crystal, symmetry, theory, energy separation between the two highest valence bands [eV]
monoclinic Na2GaRhO4, No. 10, DFT (r2SCAN), 0.43